Simulation summary

amorphous phase of Zr₂Al₂O₇, reaction Zr-O + H2 → Zr-H + H-O of one molecule with one Zr-O bond, at one 2 Å bond picked for a low product, with the attacked Zr bonded to 6 O, and the leaving O to 3 Zr at angles of 103° and 126° to the bond; transition-state theory on r²SCAN+rVV10 (remark: not checked against measurements; a learned potential made the glass; other bonds change too; the search is unsure in glasses with a metal; includes the molecule's move from another atom, where it may react more easily; the attacked bond doesn't fully break; no tunnelling or back reaction); log₁₀ k (k in s⁻¹, from the reactant complex, 400 °C) 9.1; log₁₀ k (k in s⁻¹, from the reactant complex, 900 °C) 10.7
diffusion of the pair of substitutional S and a vacancy on Si sites along the coincidence interface of tetragonal MoSi2(110) with β-Si3N4(0001), matched at 3:1 surface cells, rotated by 29.9°, Si3N4 strained by 3.1% and 2.8%; r2SCAN (remark: this method missed its lab check; an idealized interface); migration barrier Em, [-111] direction 2.75 eV; in-plane diffusion barrier normal to [-111] 2.75 eV; excess migration barrier over bulk for the easiest direction 1.60 eV; migration barrier in the easiest direction minus the bulk's, plus the segregation energy -0.09 eV
InGaZnO₄ (amorphous), Zn atom (neighbours O at 1.92, 2.00 and 2.01 Å; nearest metal Ga at 2.89 Å; 1.97 Å from the defect) at an O vacancy holding one H (charge 0; as H on metal; the missing O was bonded to 1 Ga and 2 Zn; nearest metals Zn at 1.8 Å, Ga at 1.9 Å, Zn at 2.0 Å, Zn at 2.7 Å and Zn at 3.3 Å); LAK on r²SCAN geometries (remark: not checked against measurements; a learned potential made the glass; it may ionize in a larger cell; the isotropic part lacks core polarization; this form is never the stable one in HSE06); isotropic ⁶⁷Zn hyperfine coupling constant 57.5 MHz; zinc-67 principal hyperfine parameter A of smallest magnitude 49.9 MHz; ⁶⁷Zn hyperfine principal value (intermediate in magnitude) 52.1 MHz; largest-magnitude principal component of the zinc-67 hyperfine interaction 70.5 MHz
clean GaN(10-10) slab, band of the rock of CH3 bonded to Si (the highest in wavenumber of 3 such; 3 modes per cell) at the reacting site after the step SiMe3(NMe2) → SiMe3* + NMe2*, 1.0 nm² cell; PBEsol (remark: the product may have lower forms); intensity-weighted mean harmonic frequency 808 1/cm
GaAlAs2 (P-4m2) with Si on 6.25% of the As sites (1.4×10²¹ cm⁻³), ordered alloy, periodic array of neutral dopants, at the undoped r2SCAN lattice, no spin-orbit coupling; TASK on r²SCAN geometries (remark: not checked against measurements); energy shift on doping of the lowest component of the split conduction band minimum 0.067 eV; Bloch spectral weight of the lowest-lying level of the split CB edge 50 %; change in energy on doping of the second-lowest level arising from the conduction band edge splitting 0.196 eV; spectral weight of the first excited sublevel of the split conduction band minimum (CBM) 48 %
4H-SiC, Al–Cl defect pair (Al_Si–Cl_C), 4H polytype, charge +1, spin 1/2, on the hexagonal site of C and the hexagonal site of Si, about Cs symmetry, nucleus: Cl with 3 Si at 2.24 to 2.48 Å and 1 Al at 2.30 Å, part of the defect, 2.48 Å from the atom with the most spin; HSE06 (remark: the isotropic part lacks core polarization; in a test radical the isotropic part was over 25% off the all-electron value); isotropic part of the ³⁵Cl hyperfine interaction 68.3 MHz; A_aniso(³⁵Cl) (A∥ = A_iso + 2A_aniso) 1.91 MHz
Si vacancy near the SiO₂/Si₀.₇₅Ge₀.₂₅(110) interface (Si₀.₇₅Ge₀.₂₅ strained to Si), 6.7 Å into the Si0.75Ge0.25 from interface 1, at a site bonded to 2 Ge + 2 Si; r2SCAN (remark: one site in one model; shallow levels aren't counted); stable charge state at the VBM of Si₀.₇₅Ge₀.₂₅ 0.00 e; favored charge state under n-type-limit conditions, EF = EC of Si₀.₇₅Ge₀.₂₅ -1 e
intermediate (IM) on the aqueous-phase pathway for Al–As bond breaking by HCl in the Al(OH)₂(H₂O)-AsH₂ cluster model of AlAs, 3 further explicit waters, etchant at 1 mol/L, its parts already together, direct path with no adduct; at this point: with the bond whole and no new group other than water on the metal; ωB97M-V/SMD//B3LYP-D4; bond order (Wiberg) of the Al–As linkage to the departing fragment 0.37; intrinsic atomic orbital partial charge on the central aluminum atom 1.44 e; partial charge on the leaving arsenic from intrinsic atomic orbital analysis 0.26 e
Co (space group #194), in uniaxial strain normal to (11-20), lateral lattice held; PBEsol (remark: past the first instability in PBEsol); energy relative to the unstrained structure at 30% tensile strain 480.9 meV/atom; energy relative to the unstrained structure at 33% tensile strain 544.1 meV/atom; energy relative to the unstrained structure at 36% tensile strain 607.9 meV/atom; energy relative to the unstrained structure at 39% tensile strain 672.2 meV/atom; energy relative to the unstrained structure at 42% tensile strain 737.2 meV/atom; energy relative to the unstrained structure at 45% tensile strain 803.3 meV/atom
wurtzite AlN (space group P63mc), Hf on Al's site next to Zn on Al's site, charge +1, spin 1/2, about Cs symmetry, nucleus: Al with 4 N at 1.89 to 1.90 Å, 2.89 Å from the atom with the most spin; HSE06 (remark: the isotropic part lacks core polarization); isotropic hyperfine parameter a for ²⁷Al 7.00 MHz; ²⁷Al anisotropic hyperfine constant b (A∥ = a + 2b) 0.41 MHz
a-In-Ga-O (cation ratio In:Ga = 1:2), O atom (neighbours Ga at 1.90 Å (which has 4 O), In at 2.21 Å (5 O), In at 2.21 Å (6 O), In at 2.44 Å (4 O); 3.49 Å from the defect) at an O vacancy holding one H (charge 0; as H on metal; the missing O was bonded to 1 In and 2 Ga; nearest metals Ga at 1.7 Å, In at 2.1 Å, Ga at 2.4 Å, In at 3.0 Å and Ga at 3.6 Å); HSE06 on r²SCAN geometries (remark: a learned potential made the glass; it may ionize in a larger cell; this form is never the stable one in HSE06); integrated s spin density within the atom's PAW sphere 0.014 electrons; spin-up minus spin-down p occupancy of the atom's PAW sphere 0.072 electrons
Nb_5 on OH-covered monoclinic HfO₂(-111) (terminal OH: 2.3 nm⁻², bridging OH: 2.3 nm⁻²), lowest form found, unreacted with the surface; r²SCAN+rVV10 (remark: this method missed its lab check; rests on an intact structure that is metastable against reacting with the surface); average adatom–adatom binding energy per atom of the cluster, isolated-adatom reference (positive = attractive) 1.81 eV; dissociation energy for loss of one atom as an isolated adatom 2.48 eV; formation energy per atom relative to the bulk metal 2.16 eV; per-atom atomisation energy of the adsorbed cluster into gas-phase atoms, leaving the clean slab 4.60 eV; splitting energy into 3-atom + 2-atom adsorbed clusters 3.27 eV
rutile-structured TiO₂ with 1 lead substituted for titanium and 2 interstitially incorporated hydrogen per 16 formula units, lowest arrangement found, stress-free, space group P1, the ideal rutile cell's axes a ≤ b, single domain at 0 K and fixed strain; r²SCAN+rVV10 with PBEsol's Born charges and ε∞ (remark: this method missed its lab check; the rutile cell can't hold a distortion that may lower it; undoped rutile TiO2 comes out much too soft); Tr(ε_static)/3 130; static εr (E ∥ a) 116; static εr along b 109; static dielectric constant along c 166
amorphous Ga-Zn oxide (Ga:Zn = 5:1), Ga atom (with a share of the trapped electrons; neighbours O at 1.95, 1.96, 2.00 and 2.05 Å; nearest metal Ga at 2.46 Å; 1.81 Å from the defect) at an O vacancy (charge 0; the missing O was bonded to 3 Ga and 1 Zn; nearest metals Ga at 1.6 Å, Ga at 1.8 Å, Ga at 2.1 Å, Zn at 2.7 Å and Ga at 3.5 Å); LAK ΔSCF on r²SCAN geometries (remark: not checked against measurements; a learned potential made the glass); ΔBE(Ga 2p) relative to the Ga mean in the defect-free film -0.46 eV
ordered GeSe₀.₂₅S₀.₇₅ (space group #2), substitutional Al on the Ge site (Al_Ge), an ordered alloy, on the 2i site with 3 S neighbours at a mean 2.44 Å; r²SCAN+rVV10 with HSE06 band edges (remark: a charge may not be stable; such peaks were too low in GaN; this method missed its lab check on levels); peak photon energy emitted if hole capture by the -1 charge state is radiative 0.43 eV
ordered Ga₀.₅Al₀.₅Sb (space group #115), substitutional Ge on the Ga site (Ge_Ga), an ordered alloy; HSE06 (remark: not converged with the cell's size; spin-orbit coupling matters here, and is left out; this method missed its lab check); trap level Et − Ev (+/0) 1.06 eV; donor ionization energy (+/0) 0.03 eV
a-In-Ga-O (cation ratio In:Ga = 1:1), H atom (neighbours In at 1.68 Å (which has 3 O); nearest O at 2.53 and 2.63 Å) at interstitial H (charge -1; as H on metal; nearest metals In at 1.7 Å, Ga at 2.7 Å, In at 2.8 Å, Ga at 2.8 Å and Ga at 3.4 Å); HSE06 on r²SCAN geometries (remark: such values missed their lab check, which had only other elements; a learned potential made the glass; usually not the lowest form at this charge); ²H QCC (C_Q) 0.077 MHz; quadrupole asymmetry parameter η 0.01
amorphous In-Ga oxide (In:Ga = 3:1), In atom (with a share of the trapped electrons; neighbours O at 2.13, 2.17, 2.18 and 2.25 Å; nearest metal In at 3.07 Å; 1.74 Å from the defect) at an O vacancy (charge 0; the missing O was bonded to 4 In; nearest metals In at 1.7 Å, In at 2.2 Å, In at 2.4 Å, In at 2.8 Å and In at 3.3 Å); r2SCAN (remark: a learned potential made the glass; it may ionize in a larger cell); excess s-electron population in the atomic sphere over that of the same atom in the absence of the defect 0.11
bare Ru(0001), band of the bend of CH bonded to two C and two Ru (mixed with the bend of CH bonded to two C and Ru; skeletal bend at CH bonded to two C and two Ru; the lower in wavenumber of 2 such; one mode per cell) at the reacting site before the step C5H5* → C5H4* + H* (earlier: Cp is adsorbed alone), 1.0 nm² cell; r²SCAN+rVV10 (remark: not checked against measurements); out-of-plane IR intensity per cell 6.8 km/mol
amorphous In-Ga-Zn oxide (In:Ga:Zn = 2:1:1), O atom (bonded to 2 Ga and 1 Zn at 1.83 to 2.05 Å), defect-free, quenched sample 8; r2SCAN (remark: such values missed their lab check; a learned potential made the glass); ¹⁷O quadrupolar coupling constant C_Q -5.10 MHz; quadrupole asymmetry parameter η 0.85
pristine W(110) slab, band of the twist of CH2 bonded to C and S (mixed with the rock of CH3 bonded to C; one mode per cell) at the reacting site after the step EtSH → SEt* + H* (EtSH dissociates at a bond to H), 1.1 nm² cell; PBEsol (remark: not checked against measurements; the product may have lower forms); out-of-plane IR intensity per cell 0.3 km/mol
hydroxylated α-cristobalite SiO₂(101) (single silanols, 4.9 OH/nm²), band of the Hf-O stretch of O bonded to C and Hf (mixed with the rock of CH3 bonded to C; skeletal bend at CH bonded to two C and O; 2 modes per cell) at the reacting site after the step O-H* + Hf(OiPr)4 → O-Hf(OiPr)3* + iPrOH, 1.6 nm² cell; PBEsol (remark: not checked against measurements; another conformer than in r2SCAN+rVV10; the product may have lower forms; rough, from few k-points); IR intensity per cell summed over both in-plane directions 200 km/mol
second transition state in the aqueous cleavage of the Zr-O bond of ZrF3-OSi(OH)3 (a cluster model of a silicate of Zr) by F⁻, 3 further explicit waters, etchant at 1 mol/L, a path on which the metal first binds the new group; at this point: 2 H transfers; ωB97M-V/SMD//B3LYP-D4; bond order (Wiberg) of the Zr–O linkage to the departing fragment 0.37; intrinsic atomic orbital partial charge on the central zirconium atom 1.85 e; partial charge on the leaving oxygen from intrinsic atomic orbital analysis -0.94 e
zinc-blende GaAs (space group F-43m), Os on Ga's site, net spin 0 μB at charge +1 and 1 μB at charge 0; r2SCAN (remark: from an extrapolated curve; such barriers missed their lab check, and real ones can be far lower); ΔEb for electron capture, q = +1 (classical, from potential energy curves along the configuration coordinate) 0.10 eV
monoclinic (P21/c) HfO2 with Ba on 3.12% of the cation sites and Mo on 3.12% of the cation sites, stress-free, one quasi-random Hf30BaMoO64 cell; r²SCAN+rVV10; mean static dielectric constant at fixed strain 18.9; smallest principal static relative permittivity, strain-clamped 15.4; middle principal static relative permittivity at fixed strain 19.9; greatest principal value of the static relative permittivity tensor at zero strain change 21.5
Si(100)-(2×1):Br with one Br per dimer Si atom, one impact of a neutral 50 eV Ar atom, incident at 30° from the normal, on a line that passes 1.79 Å from Br 2.1 Å above the top and 1.40 Å from Si at the top, slab at 0 K, depths below the host's highest atom, negative above it; r²SCAN molecular dynamics (remark: one trajectory, not a mean); distance of the incident particle from the nearest target atom 0.8 fs into the simulation 3.87 angstrom; distance of the incident particle from the nearest target atom 5 fs into the simulation 3.30 angstrom; distance of the incident particle from the nearest target atom 9.2 fs into the simulation 2.78 angstrom; distance of the incident particle from the nearest target atom 13.4 fs into the simulation 2.33 angstrom; distance of the incident particle from the nearest target atom 17.7 fs into the simulation 2.02 angstrom; distance of the incident particle from the nearest target atom 22.2 fs into the simulation 1.98 angstrom
sinoite (Si₂N₂O), B–P defect pair (B_Si–P_Si), charge +1, spin 1/2, about C1 symmetry, nucleus: Si with 1 O at 1.60 Å and 3 N at 1.70 to 1.81 Å, 1.81 Å from the atom with the most spin; DD-PBE0 on HSE06 geometries (remark: not fully relaxed; the isotropic part lacks core polarization); A_iso(²⁹Si) 28.8 MHz; ²⁹Si dipolar hyperfine coupling T (A∥ = a_iso + 2T) 0.37 MHz
C (space group #227), Al in an interstitial position (Alᵢ), charge -1; HSE06 (partly with r²SCAN force constants) + T-matrix (remark: not checked against measurements; from a small supercell, whose images affect the defect strongly); lowest resonance frequency of phonon scattering from scattering phase shifts, sharp and broad resonances alike 10 THz
rutile TiO2 (space group P42/mnm), Mn on Ti's site, charge -1, spin 2, about D2h symmetry, nucleus: O with 2 Ti at 1.86 to 1.87 Å and 1 Mn at 2.09 Å, 2.09 Å from the atom with the most spin, mean of 2 alike; HSE06; site-projected net spin of p character (PAW sphere) 0.013 electrons
amorphous Ta₂O₅ with 4.7 OH groups/nm², Zr atom (in C7H12NOZr; bonded to O, N and 5 C, and to O of the surface) of the adsorbed product of the step O-Zr(C5H5)(NMe2)2* + H2O → O-Zr(C5H5)(NMe2)(OH)* + HNMe2 (earlier: ZrCp(NMe2)3 binds at O-H and loses NMe2 as HNMe2), coverage 0.79 per nm²; HSE06 ΔSCF on r²SCAN+rVV10 geometries (remark: its lab check passed, but had no case like this; one small patch, and a learned potential made the glass; the surface is metastable, as it has a lower form; its calibration, in a metal, may not carry over; the product may have lower forms; less sure for a transition metal in a compound); Zr 3d5/2 core ionization energy (relative to the vacuum level of the surface with no adsorbate, calibrated using one experimental peak) 185.81 eV
bare Ir(111), band of the antisymmetric Ru-C stretch of CH bonded to two C and Ru (mixed with the skeletal bend at CH bonded to two C and Ru; 2 modes per cell) at the reacting site after the step RuCp2 → Ru(C5H5)* + C5H5*, 1.0 nm² cell; r²SCAN+rVV10 (remark: the product may have lower forms); mean bond distance of the stretching bonds 2.234 angstrom; longitudinal interatomic force constant (Cartesian IFC) of the bond 4.1 eV/Å²; share of the assigned vibration in the band 65 %
the reaction SiH3N(CH3)2* → SiH2N(CH3)2* + H* on Si-terminated TaSi2(10-12) precovered with 7.9 CH3 per nm², 1.53 nm² cell; RPBE//rev-vdW-DF2 (remark: the surface itself rearranges; an adsorbed state may be short-lived; it may split as it lands; the layer has a lower arrangement that the search missed; the reactant is unbound in this method, so this means little); energy barrier for the surface reaction from the adsorbed initial state 2.17 eV